First-principles data

Within LDA, BaPd (space group P63/mmc) (compare: structure) is found to have a computed Kohn–Sham gap in the local-density approximation (LDA) of 0.00 eV.

Within LDA, CrKP (space group P4/nmm, no. 129) (compare: mixture) is found to have a computed Kohn–Sham gap in the local-density approximation (LDA) of 0.00 eV.

Hg3Os4Zr6 (space group I4/mmm, no. 139) (compare: mixture) was studied in LDA, where its computed Kohn–Sham gap in the local-density approximation (LDA) equals 0.00 eV.

chalcopyrite-type BeP2Si (compare: mixture) was studied in LDA, where its computed Kohn–Sham gap in the local-density approximation (LDA) equals 0.97 eV.

AsCoFe (space group P-62m, no. 189) (compare: mixture) was studied in LDA, where its computed Kohn–Sham gap in the local-density approximation (LDA) equals 0.00 eV.

Lu15MgO40SbTi7 (space group P1, no. 1) (compare: mixture) was studied in LDA, where its computed Kohn–Sham gap in the local-density approximation (LDA) equals 2.76 eV.

Within LDA, BeRh (space group Pm-3m, no. 221) (compare: elements) is found to have a computed Kohn–Sham gap in the local-density approximation (LDA) of 0.00 eV.